First-principles data

a free-standing (100) film of 6 cation layers cut from non-polar orthorhombic (Pbcn) Hf0.5Zr0.5O2, indexed on a 4.9 × 5.7 × 5.2 Å cell, Hf and Zr in alternate planes, at +1.5% biaxial strain, bare; r²SCAN+rVV10 (remark: not checked against measurements); ⟨M–O⟩ bond length of 2-coordinated surface O atoms 1.96 Å; mean QTAIM charge of surface O with 2 nearest-neighbour cations -1.22 e; ⟨M–O⟩ bond length of 3-coordinated surface O atoms 2.08 Å; mean QTAIM charge of surface O with 3 nearest-neighbour cations -1.32 e
β-Si$_{3}$N$_{4}$(0001) with 6.0 OH/nm² and 6.0 NH/nm², reaction aniline → NHPh* + H* (by N-H scission, opening one of the surface's Si-N bonds), supercell area of 1.50 nm²; r²SCAN+rVV10 (remark: not checked against measurements; the slab has a lower form); reaction energy before product desorption, relative to the separated reactants 1.03 eV
decomposition of surface-bound CH$_{2}$C(CH$_{2}$)O to surface-bound CH$_{2}$C(CH)O and hydrogen adatom on Ru(10$\bar{1}$5); r²SCAN+rVV10//rev-vdW-DF2 (remark: not checked against measurements); reaction energy at infinite separation of the adsorbed species -0.25 eV
YAG (Y$_{3}$Al$_{5}$O$_{12}$) in Ia$\bar{3}$d, $\mathrm{Ru_{Y}}$ center; HSE06 hybrid DFT; nearest-neighbour distance d$_{NN}$ of Ru (neighbour: O), charge +2 1.94 Å; Δr(Ru) from the lattice site, q = +2 0.43 Å; nearest-neighbour distance d$_{NN}$ of Ru (neighbour: O), charge +1 2.00 Å; Δr(Ru) from the lattice site, q = +1 0.49 Å; nearest-neighbour distance d$_{NN}$ of Ru (neighbour: O), charge 0 2.05 Å; Δr(Ru) from the lattice site, q = 0 0.48 Å
gas-phase ion-pair formation e⁻ + MoO2(Me-amd)2 → MoO2(Me-amd)⁺ + Me-amd⁻ + e⁻, Me-amd: N,N'-dimethylacetamidinato; r²SCAN-D4//ωB97X-D3(BJ) (remark: not checked against measurements); E$_{th}$ (thermochemical, 0 K) 8.39 eV
amorphous InGaZnO$_{4}$ generated with a cooling rate of 3 K/ps, In atom (neighbours O at 2.07, 2.09, 2.10, 2.10 and 2.24 Å; nearest metal Zn at 3.10 Å), quenched sample no. 2, free of defects; r²SCAN ΔSCF (remark: not checked against measurements; a learned potential made the glass); In 3d core-level binding energy shift relative to the In average in the defect-free film -0.08 eV
isolated neutral He–Kr diatomic system, lowest state identified, spin-unrestricted SCF; scalar-relativistic r²SCAN; ⟨S**2⟩ at r = 1.3 Å 0.00; ⟨S**2⟩ at r = 1.4 Å 0.00; ⟨S**2⟩ at r = 1.5 Å 0.00; ⟨S**2⟩ at r = 1.6 Å 0.00; ⟨S**2⟩ at r = 1.8 Å 0.00; ⟨S**2⟩ at r = 2 Å 0.00
dissociation of adsorbed SiH$_{2}$I$_{2}$ into adsorbed SiHI$_{2}$ and an adsorbed H atom on Ni-terminated δ-Ni$_{2}$Si(100) (axes b < a < c); r²SCAN+rVV10//rev-vdW-DF2 (remark: the same calculation in rev-vdW-DF2 missed its lab check; it probably has a faster way to split); E$_{TS}$ relative to the gas-phase reactant -2.76 eV